Task: estimate the rev-vdW-DF2 result for Sr2TlN (Cmcm).
Answer: net spin moment 0.00 μB/atom

Q: What does r²SCAN+rVV10, with polar phonons by Feynman's polaron give for BiI3 (C2/m)?
A: The large-polaron mass m_pol (electrons) is 0.360 m_0.

Q: What does DFT-PBEsol give for CsRb2 (P63/mmc)?
A: The 300 K nanowire resistivity for a square cross section 8 nm on a side is 42.7 μΩ·cm.

Task: estimate the DD-r²SCANH result for LiAl7Si2N10 (P21).
Answer: calculated VBM–CBM gap 6.50 eV